Computed values

rev-vdW-DF2//r²SCAN+rVV10 gives the etch reaction HfF4(s) + 4 HI(g) → HfI4(g) + 4 HF(g) of periodic bulk crystal of HfF4 [C2/c] (remark: only r2SCAN+rVV10 has a lab check's verdict) a net reaction energy per atom removed of 3.41 eV.

RPBE//r²SCAN+rVV10 predicts that the reaction Al* + 3 F* + 2 Sn(acac)2(g) → Al vacancy + AlF(acac)2(g) + 2 SnF(acac)(g) at a top Al atom (originally bonded to 5 F) on amorphous AlF3 (1.39 nm² cell) (remark: r2SCAN+rVV10 missed its lab check on which materials etch; one site of one small amorphous model) has a net reaction energy per atom removed of 0.78 eV.

HSE06-D3(BJ)//r²SCAN+rVV10 gives the reaction Al* + 3 F* + 3 SiCl4(g) → Al vacancy + AlCl3(g) + 3 SiFCl3(g) at a top Al atom (originally bonded to 2 O and 2 F) on amorphous Al2O3 with 7.2 F per nm² (1.11 nm² cell) (remark: r2SCAN+rVV10 missed its lab check on which materials etch; one patch of a glass that a learned potential made; the surface is metastable, as it has a lower form) a net reaction energy per atom removed of 2.38 eV.